Nb₄Mn (space group I4/m, no. 87), +2% isotropic strain within the (001) plane by DFT-r2SCAN -> strain perpendicular to the (001) plane -1.945 %
NbMoPd (space group P4/nmm, no. 129), -2% isotropic strain within the (001) plane by DFT-r2SCAN -> strain perpendicular to the (001) plane 2.452 %
Cd₃HgTl₄Cl₄ (space group I4̄2m, no. 121), +1.2% isotropic strain within the (001) plane by DFT-r2SCAN -> strain perpendicular to the (001) plane -1.011 %
In₂NAs (space group P4̄m2, no. 115), -0.8% isotropic strain within the (001) plane by DFT-r2SCAN -> strain perpendicular to the (001) plane 1.066 %
HfSiO4 (space group I41/amd), +1.5% biaxial strain in the (001) plane by DFT-r2SCAN -> strain perpendicular to the (001) plane -0.877 %
MgCdTe2 (space group P-4m2), +2.4% biaxial strain in the (001) plane by DFT-r2SCAN -> strain perpendicular to the (001) plane -3.365 %
CaPb₂SnTe₄ (space group P4/mmm, no. 123), -2.4% isotropic strain within the (001) plane by DFT-r2SCAN -> strain perpendicular to the (001) plane 0.342 %
MgHgTe₂ (space group P4̄m2, no. 115), +1% isotropic strain within the (001) plane by DFT-HSE06 -> strain perpendicular to the (001) plane -1.351 %
β-MoNi₄, -3% isotropic strain within the (001) plane by DFT-r2SCAN -> strain perpendicular to the (001) plane 3.818 %
LaNi2As2 (space group I4/mmm), -0.75% biaxial strain in the (001) plane by DFT-r2SCAN -> strain perpendicular to the (001) plane 1.681 %
Sc₂GaAlN₄ (space group I4̄, no. 82), +0.8% isotropic strain within the (001) plane by DFT-r2SCAN -> strain perpendicular to the (001) plane -1.281 %
Ba₃Ti₂S₆ (space group I4/mmm, no. 139), -0.5% isotropic strain within the (001) plane by DFT-PBEsol -> strain perpendicular to the (001) plane 0.311 %